compound; symmetry; case; theory; remark; density of states within about 0.2 eV of the Fermi energy [states/eV per atom]
tetragonal Ga2LuGe2; I4/mmm; on the lattice of LaGa2Ge2; BEEF-vdW; -; 0.407
Ag3Rh; P63/mmc; -; OFR2; doubtful: the average over energy may be far from the value at the Fermi level itself, and can even change the other way; 0.851